Simulation summary

tetragonal LiInO2
functional: ensemble Monte Carlo (on r2SCAN's valleys corrected by HSE06)
electron v_avg from x = 0 to 50 nm under an applied field of 300 kV/cm: 1.61 10⁷ cm/s
electron drift velocity vd at E = 300 kV/cm: 1.69 10⁷ cm/s